First-principles data

Compound  Symmetry  System  Theory  Remark  Result
orthorhombic intermetallic CaAg₃Ga₂  Cmmm  +1% isotropic strain within the (001) plane  PBEsol  -  N(E) within ~0.2 eV of EF 0.354 states/eV per atom; elastic strain energy 1.554 meV atom⁻¹; average in-plane stress (σxx + σyy)/2 (tensile > 0) 1.280 GPa
Ti2Ru4AgAl3  P4mm  -  HSE06  -  N(E) within ~0.2 eV of EF 0.271 states/eV per atom
hexagonal intermetallic HfAgGa  P6̄m2  -  HSE06  -  N(E) within ~0.2 eV of EF 0.413 states/eV per atom; avg. Fermi velocity vF 5.887 10⁵ m/s
cubic intermetallic RhCu₇  Fm3̄m  -  PBEsol+SOC  -  N(E) within ~0.2 eV of EF 0.472 states/eV per atom
CrB-type YSi  -  -3% uniaxial deformation along [010]  WC  -  N(E) within ~0.2 eV of EF 0.516 states/eV per atom; avg. Fermi velocity vF 4.422 10⁵ m/s; elastic strain energy 13.23 meV atom⁻¹; stress along the uniaxial loading direction (positive for tension) -6.741 GPa
tetragonal intermetallic Sc₃Co₂Ga  P4/mmm  -3.6% uniaxial deformation along [001]  r²SCAN+SOC  -  N(E) within ~0.2 eV of EF 0.441 states/eV per atom; maximum site-projected spin moment 1.316 μB; maximum absolute site-resolved orbital moment m_orb 0.042 μB
hexagonal strontium lanthanum silicide (Sr₂LaSi₆)  P6/mmm  -  AM05+SOC  doubtful  N(E) within ~0.2 eV of EF 0.580 states/eV per atom
Cs2MoCl4Br2  I4/mmm  -  PBEsol  -  N(E) within ~0.2 eV of EF 0.704 states/eV per atom; spin polarization near the Fermi level 100 %; Voigt–Reuss–Hill shear modulus 5.79 GPa; Hill Young's modulus EH 14.90 GPa; stiffness matrix element C11 21.96 GPa; stiffness matrix element C12 6.04 GPa
Hf3Ru2Au  P4/mmm  -  r²SCAN+rVV10  -  N(E) within ~0.2 eV of EF 0.440 states/eV per atom
CuLa2N2  I4/mmm  -  LDA  -  N(E) within ~0.2 eV of EF 0.356 states/eV per atom
cubic copper palladium arsenide (CuPdAs)  F4̄3m  -  SOGGA  -  N(E) within ~0.2 eV of EF 0.499 states/eV per atom; avg. Fermi velocity vF 7.847 10⁵ m/s
tetragonal intermetallic TaAuAl  I4mm  -  HSE06  -  N(E) within ~0.2 eV of EF 0.426 states/eV per atom; avg. Fermi velocity vF 4.879 10⁵ m/s
cubic intermetallic La₂PdCu  Fm3̄m  -  r²SCAN  -  N(E) within ~0.2 eV of EF 0.865 states/eV per atom
Hf3Sn  Pm-3m  -  HISS  doubtful  N(E) within ~0.2 eV of EF 0.503 states/eV per atom
rhombohedral Mo₂Si₃C₅  R3m  ε_biax = +2% in the (0001) plane, all other strains zero  SOGGA  -  N(E) within ~0.2 eV of EF 0.355 states/eV per atom; elastic strain energy 14.00 meV atom⁻¹; average in-plane stress (σxx + σyy)/2 (tensile > 0) 9.710 GPa
cubic hafnium niobium fluoride (HfNbF₆)  Fm3̄m  -  PBEsol+SOC  doubtful: a missing or small moment may come from starting with too little spin, or none  N(E) within ~0.2 eV of EF 1.221 states/eV per atom
NbTiMo2  Imm2  on the lattice of NbWMo2  HSE12s  -  N(E) within ~0.2 eV of EF 0.706 states/eV per atom; avg. Fermi velocity vF 4.665 10⁵ m/s
V5Al  Cmmm  at 5 GPa  rMS-RPBEl  -  N(E) within ~0.2 eV of EF 0.997 states/eV per atom
tetragonal barium strontium ruthenium oxide (Ba₂SrRuO₆)  I4/m  -  PBEsol  not the ground state  N(E) within ~0.2 eV of EF 0.539 states/eV per atom; spin polarization near the Fermi level 89.69 %; maximum site-projected spin moment 1.054 μB
VRhZn  P4/nmm  -  r²SCAN+D3(BJ)-ATM  doubtful: the average over energy may be far from the value at the Fermi level itself, and can even change the other way  N(E) within ~0.2 eV of EF 0.631 states/eV per atom
tetragonal intermetallic CoRuAu₂  I4̄m2  -  PBEsol  -  N(E) within ~0.2 eV of EF 1.029 states/eV per atom; avg. Fermi velocity vF 2.680 10⁵ m/s; spin polarization near the Fermi level -31.58 %; maximum site-projected spin moment 1.851 μB
tetragonal molybdenum arsenide (MoAs)  P4/nmm  lattice fixed to that of MoSi  HSE06  -  N(E) within ~0.2 eV of EF 0.333 states/eV per atom; avg. Fermi velocity vF 7.641 10⁵ m/s
trigonal B₃N₂As  P3m1  lattice fixed to that of B₃N₂P  HSE06  -  N(E) within ~0.2 eV of EF 0.056 states/eV per atom
tetragonal intermetallic Nb₃Au₂  I4/mmm  +1.2% isotropic strain within the (001) plane  mBEEF  -  N(E) within ~0.2 eV of EF 0.636 states/eV per atom; elastic strain energy 4.270 meV atom⁻¹; average in-plane stress (σxx + σyy)/2 (tensile > 0) 3.471 GPa